First-principles data

unfunctionalized RuO₂(110), ordered monolayer of the carboxylic acid C7H6O2 (R-COOH → RCOO* + H*, R = phenyl, H* on a surface anion), 2.55 molecules per square nanometre, with 1 in the computational cell by rev-vdW-DF2 (remark: not checked against measurements; r2SCAN+rVV10's magnetism here may be an artefact) → work function of the surface without the monolayer 5.68 eV